Simulation summary

tetragonal intermetallic RuNiAl2 [P4/mmm, tetragonal] (under +1.5% shear between [100] and [001]) was studied in DFT (PBEsol), where its lowest optical phonon at the zone centre (negative if imaginary) equals 166.4 cm⁻¹. monoclinic intermetallic Fe2CoPdNi4 [C2/m, monoclinic] was studied in DFT (PBE), where its lattice constant a equals 7.142 Å, its lattice constant b equals 7.193 Å, its lattice constant c equals 5.110 Å, its density equals 9.038 g/cm³, its mean distance to the nearest neighbour equals 2.534 Å and its β of the conventional cell equals 134.2 °.